First-principles data

RPBE//rev-vdW-DF2 gives *CH3C(CH2)CHC(CH3)CH2O → *CH3C(CH)CHC(CH3)CH2O + *H over Ru(0001) an ETS − EIS, with the adsorbed reactant as initial state of 0.34 eV.
PBE0-D3(BJ)//ωB97X-D3(BJ) gives the gas-phase dissociation GeH3(SiH3) → GeH2(SiH3) + H (remark: not checked against measurements) a BDE(0 K) of 3.34 eV.
r2SCAN on r2SCAN+rVV10 geometries gives an N atom (in C6H15HfN2; bonded to 2 C and Hf) of the adsorbed product of the step O-Hf(NEtMe)3* → O-Hf(NEtMe)(NMeCHMe)* + HNEtMe (earlier: Hf(NEtMe)4 binds at O-H and loses NEtMe as HNEtMe) on α-cristobalite SiO2(101) with 4.9 single silanols per nm² (coverage 0.61 per nm²) (remark: the product may have lower forms) a ground-state Bader charge of N of -1.29 e, a N Bader charge (core-hole state, incl. hole charge) of -1.19 e and a Bader electrons gained by the adsorbate upon core-hole creation (overestimates the charge transfer) of 0.15.
LAK + Landauer transport gives Si on the Al site at the Σ5 (310)[001] symmetric tilt grain boundary of L1_2 Al3Sc (solute coverage 0.95 atoms/nm²) (remark: the same calculation in r2SCAN missed its lab check on pure metals' clean boundaries; may not be converged) a segregation-induced change in GB specific resistance of 0 fΩ m², a resistance-area product of 1.81 fΩ m², a 1 − T̄ (T̄ = mean electron transmission probability) of 51.1 % and an area-normalised Landauer conductance, G/A of 0.2826 ×10¹⁵ S/m².